Calculated properties

Formula & System & Theory & Remark & Thermochemical threshold energy at 0 K [eV] \\
\hline
gas-phase dissociative ionization e⁻ + NiMe2(tmeda) → NiMe2 + tmeda⁺ + 2 e⁻ & tmeda: tetramethylethylenediamine & B2GP-PLYP-D3(BJ)//ωB97X-D3(BJ) & not checked against measurements; a ground state's spin is unsure & 9.29 \\
gas-phase dissociative electron attachment e⁻ + CrO2(NMe2)2 → CrO2(NMe2)⁻ + NMe2 & - & B2GP-PLYP-D3(BJ)//ωB97X-D3(BJ) & not checked against measurements; the double hybrid and the other functionals disagree & 2.20 \\
gas-phase dissociative electron attachment e⁻ + Te(NHMe)(NEtMe) → Te(NHMe)⁻ + NEtMe & - & CCSD(T)//ωB97X-D3(BJ) & not checked against measurements & 0.27 \\
gas-phase dissociative ionization e⁻ + BMe2(NC4H8) → BMe(NC4H8)⁺ + CH3 + 2 e⁻ & ligand: pyrrolidino & B2GP-PLYP-D3(BJ)//ωB97X-D3(BJ) & not checked against measurements & 9.72 \\
gas-phase dissociative electron attachment e⁻ + LaH(NEtMe)2 → La(NEtMe)2 + H⁻ & - & r2SCAN-D4//ωB97X-D3(BJ) & not checked against measurements & 2.17 \\
gas-phase ion-pair formation e⁻ + GaBr3(NHMe2) → GaBr2(NHMe2)⁺ + Br⁻ + e⁻ & - & CCSD(T)//ωB97X-D3(BJ) & not checked against measurements & 6.89 \\
gas-phase dissociative ionization e⁻ + YEt2(OH) → YEt(OH)⁺ (rearranged) + C2H5 + 2 e⁻ & - & CCSD(T)//ωB97X-D3(BJ) & not checked against measurements & 8.10 \\
gas-phase dissociative ionization e⁻ + TeH(NMe2) → TeH + NMe2⁺ (rearranged) + 2 e⁻ & - & ωB97M-V//ωB97X-D3(BJ) & not checked against measurements & 7.37 \\